amorphous InGaZnO4, Zn atom (neighbours O at 1.93, 1.97, 2.01 and 2.10 Å; nearest metal Zn at 3.05 Å; 4.52 Å from the defect) at an O vacancy holding one H (charge 0; as H on metal; the missing O was bonded to 2 Ga and 1 Zn; nearest metals Ga at 1.9 Å, Zn at 2.5 Å, Ga at 2.9 Å, Ga at 3.0 Å and In at 3.6 Å) by HSE06 on r2SCAN geometries (remark: a learned potential made the glass; this form is never the stable one in HSE06) => N<sub>s</sub>↑ − N<sub>s</sub>↓ in the atom's PAW sphere 0.003 electrons, n<sub>p</sub>↑ − n<sub>p</sub>↓ within the atomic PAW sphere 0.003 electrons, spin-up minus spin-down d occupation in the atom's PAW sphere 0.001 electrons